Q: What does r²SCAN+rVV10 on rescaled rev-vdW-DF2 geometries give for atomic oxygen occupying a subsurface interstice of the stepped Rh(211) facet (most stable subsurface site at depths of 2.15 to 4.3 Å, 1.4 O per nm²) (remark: the same calculation in rev-vdW-DF2 missed its lab check on pure metals; the slab may have a lower magnetic state)?
A: The E_abs(O) relative to gas-phase H2O minus H2 (negative = energetically favorable) is 3.26 eV and the energy relative to the adsorbed state O* is 3.30 eV.

Task: estimate the rev-vdW-DF2 result for subsurface interstitial H under the Mo(110) surface (1.8 H atoms/nm², most stable site 2.15 to 4.3 Å deep).
Answer: reaction energy ΔE for 1/2 H2(g) → absorbed H (ΔE < 0 exothermic) 0.62 eV

Q: What does RPBE on rescaled rev-vdW-DF2 geometries give for subsurface interstitial O under the Si-terminated hexagonal MoSi2(10-11) surface (1.4 O atoms/nm², most stable site up to 2.15 Å deep) (remark: the same calculation in rev-vdW-DF2 missed its lab check on pure metals; a host atom moved far off its site)?
A: The E_abs(O) relative to gas-phase H2O minus H2 (negative = energetically favorable) is 1.88 eV and the energy relative to the adsorbed state O* is 2.64 eV.

Q: What does rev-vdW-DF2 give for Cl at a subsurface interstitial site of the Co/Si-terminated CoSi2(110) surface (Cl in its lowest-energy position at depths up to 2.15 Å, 1.2 atoms nm⁻²) (remark: this method missed its lab check on pure metals; metastable, as a structure with a displaced host atom lies over 1 eV lower)?
A: The absorption energy E_abs of Cl referenced to HCl(g) − 1/2 H2(g) (negative when exothermic) is 5.16 eV and the energy relative to the adsorbed state Cl* is 6.25 eV.

Q: What does r²SCAN+rVV10 on rescaled rev-vdW-DF2 geometries give for subsurface N_i at the Al-terminated γ-TiAl(110) surface (indices of the four-atom cell, 1.5 N atoms/nm², most stable site up to 2.15 Å deep) (remark: the same calculation in rev-vdW-DF2 missed its lab check on pure metals; the slab may have a lower magnetic state)?
A: The energy change on absorbing one nitrogen atom from NH3 gas, leaving 3/2 H2 in the gas phase (negative if energy is released) is -1.46 eV and the energy relative to the adsorbed state N* is -0.25 eV.

Task: estimate the RPBE on rescaled rev-vdW-DF2 geometries result for interstitial C beneath the TiN(100) surface (most stable subsurface site at depths of 2.15 to 4.3 Å, 1.4 C per nm²) (remark: the same calculation in rev-vdW-DF2 missed its lab check on pure metals; a host atom moved far off its site).
Answer: ΔE_abs of C vs. gas-phase CH4 − 2 H2 (negative = exothermic) 6.09 eV

Q: What does BEEF-vdW on rescaled rev-vdW-DF2 geometries give for Cl absorbed interstitially just under the Si-terminated TaSi2(10-12) surface (most stable subsurface site at depths of 2.15 to 4.3 Å, 1.0 Cl per nm²) (remark: the same calculation in rev-vdW-DF2 missed its lab check on pure metals; metastable, as a structure with a displaced host atom lies over 1 eV lower)?
A: The absorption energy E_abs of Cl referenced to HCl(g) − 1/2 H2(g) (negative when exothermic) is 7.27 eV.

Q: What does r²SCAN+rVV10 on rescaled rev-vdW-DF2 geometries give for P absorbed interstitially just under the (100) surface of Cu (most stable subsurface site at depths of 2.15 to 4.3 Å, 1.7 P per nm²) (remark: the same calculation in rev-vdW-DF2 missed its lab check on pure metals)?
A: The energy change on absorbing one phosphorus atom from PH3 gas, leaving 3/2 H2 in the gas phase (negative if energy is released) is 2.21 eV and the energy relative to the adsorbed state P* is 3.47 eV.